Calculated properties

Calculations on the neutral point defect V<sub>Te</sub> (next to 1 Cd and 3 Zn) in rhombohedral Mg<sub>2</sub>CdZnTe<sub>4</sub> (space group R3m) (32-atom supercell) with DFT (PBEsol) yield a computed largest gap near E<sub>F</sub> of 1.100 eV and a computed HOMO-LUMO energy gap ΔE<sub>HL</sub> of 1.100 eV.